DFT results

SnMe4 adsorbed on bare Cu(111), coverage 1.14 × 10¹⁴ cm⁻², molecular state
functional: vdW-DF2
remark: the same calculation in r2SCAN+rVV10 missed its lab check
E_ad (negative values indicate attraction to the surface): -0.38 eV

CH2CCH2 adsorbed on Mo/Si-terminated tetragonal MoSi2(110)
functional: RPBE//rev-vdW-DF2
remark: the same calculation in rev-vdW-DF2 missed its lab check
adsorption energy, with more negative values meaning stronger binding: -1.38 eV
formation energy relative to CH4(g) and H2(g): 3.47 eV

MoO2F(ads) on C-precovered Mo(110) with an C areal density of 7.1 × 10^14 cm⁻², surface cell area 1.12 nm²
functional: rev-vdW-DF2
remark: this method missed its lab check on clean surfaces; the surface itself rearranges; the layer has a lower arrangement that the search missed; the search may have missed a lower arrangement of the layer; may include a further rebuilding of the surface
adsorption energy, with more negative values meaning stronger binding: -5.80 eV
ΔE_ads relative to the clean surface (positive = weaker adsorption): -0.49 eV

HCl on Ni/Si-terminated NiSi(111) in the presence of preadsorbed oxygen (10.4 × 10¹⁴ atoms/cm²), surface cell area 1.16 nm²
functional: RPBE//rev-vdW-DF2
remark: the same calculation in rev-vdW-DF2 missed its lab check on clean surfaces; the surface itself rearranges; the layer rearranges into a lower form than its reference; the layer has a lower arrangement that the search missed; the search may have missed a lower arrangement of the layer; may include a further rebuilding of the surface
adsorption energy, with more negative values meaning stronger binding: 0.25 eV

O/rutile-TiO2(110) (clean surface), θ = 0.87 nm⁻²
functional: HSE06-D3//r²SCAN+rVV10
remark: not checked against measurements; depends on the slab's thickness
E_ad (negative values indicate attraction to the surface): -1.74 eV
E(adsorbate/surface) − E(surface) − ½E(O2): 0.98 eV

α-cristobalite SiO2(101) (4.9 single silanols per nm²) with adsorbed WF6, coverage 0.61 × 10¹⁴ cm⁻², molecular state
functional: RPA@PBEsol//r²SCAN+rVV10
remark: not checked against measurements
E_ad (negative values indicate attraction to the surface): -0.26 eV

SiH2I2 on hydroxylated α-Al2O3(0001) with 15.3 bridging OH per nm², coverage 0.73 × 10¹⁴ cm⁻², molecular state
functional: r²SCAN+rVV10
remark: not checked against measurements
E_ad (negative values indicate attraction to the surface): -0.75 eV

CH3I adsorbed on the Co/Si termination of CoSi2(110)
functional: RPBE//rev-vdW-DF2
remark: the same calculation in rev-vdW-DF2 missed its lab check
adsorption energy, with more negative values meaning stronger binding: -0.23 eV
formation energy referenced to gas-phase CH4, HI and H2: 0.50 eV

adsorbed Cl2 on Si(110):H with every surface Si site bearing one H, coverage 0.80 × 10¹⁴ cm⁻², molecular state
functional: HSE06-D3//r²SCAN+rVV10
remark: not checked against measurements; at best metastable, as a reacted form is lower in r2SCAN+rVV10
E_ad (negative values indicate attraction to the surface): -0.22 eV

MeOH adsorbed on hydroxylated wurtzite ZnO(0001), with 5.6 bridging OH per nm², coverage 0.92 × 10¹⁴ cm⁻², molecular state
functional: rev-vdW-DF2//r²SCAN+rVV10
remark: not checked against measurements; the slab has an unscreened polarization field; a bond of the surface opens
E_ad (negative values indicate attraction to the surface): -1.19 eV

AlMe2Cl adsorbed on bare θ-TaN(0001), ending in Ta, coverage 1.12 per nm², intact
functional: rev-vdW-DF2
remark: the same calculation in r2SCAN+rVV10 missed its lab check; counts from the monomer, though the vapour can be largely dimers; the surface is metastable, as it has a lower form; at best metastable, as a reacted form is lower in r2SCAN+rVV10
E_ad (negative values indicate attraction to the surface): -2.25 eV

Al(N(CH3)2)(CH3)2 adsorbate on a γ-TiAl(110) slab with a terminating Al layer
functional: rev-vdW-DF2
remark: this method missed its lab check; some starts fell apart, so it may be short-lived
adsorption energy, with more negative values meaning stronger binding: -1.75 eV
formation energy relative to Al(s), CH4(g), NH3(g) and H2(g): 1.09 eV

atomic F adsorbed on bare Ru(0001), coverage 0.99 per nm²
functional: r²SCAN+rVV10
remark: this method missed its lab check
E_ad (negative values indicate attraction to the surface): -4.20 eV
E(adsorbate/surface) − E(surface) − ½E(F2): -3.34 eV

C2H6* on mixed Ru/Si-terminated RuSi(110) (CsCl structure)
functional: rev-vdW-DF2
remark: this method missed its lab check
adsorption energy, with more negative values meaning stronger binding: -0.25 eV
formation energy relative to CH4(g) and H2(g): 0.47 eV

SiCl4/SrO-terminated tetragonal SrTiO3(001) (clean), coverage 0.83 × 10¹⁴ cm⁻², molecular state
functional: RPBE-D3//r²SCAN+rVV10
remark: not checked against measurements; the real surface's reconstruction is left out; a bond of the surface opens
E_ad (negative values indicate attraction to the surface): -3.10 eV

NH3 on AlN(0001) with 0.75 F per top Al atom, coverage 1.00 × 10¹⁴ cm⁻², molecular state
functional: ωB97M-V//r²SCAN+rVV10
remark: not checked against measurements; the slab has an unscreened polarization field; a bond of the surface opens
E_ad (negative values indicate attraction to the surface): -2.65 eV